A neutral Ge-site vacancy (site 3 of 4) in orthorhombic ordered Sn₀.₀₆₂₅Si₀.₄₃₇₅Ge₀.₅ (Amm2) (calculated in a cell of 32 atoms) was studied in GFN1-xTB (tight binding), where its calculated electronic gap between occupied and empty levels equals 0.000 eV. trigonal BiSb₂Te₃ (P3̄m1) was studied in HSE06+D3(BJ), where its calculated electronic gap between occupied and empty levels equals 0.021 eV. A substitutional Sn impurity at the S site in beta-CuCNS (P6₃mc) (sublattice concentration 1/8) was studied in HSE06 hybrid DFT, where its calculated electronic gap between occupied and empty levels equals 0.000 eV. A substitutional S impurity at the Ga site in tetragonal Ga₂Te₅ (I4/m) (sublattice concentration 1/8) was studied in MN15, where its calculated electronic gap between occupied and empty levels equals 1.467 eV, its M_tot per cell equals 0.999 μ_B and its maximum site-projected spin moment equals 0.546 μ_B.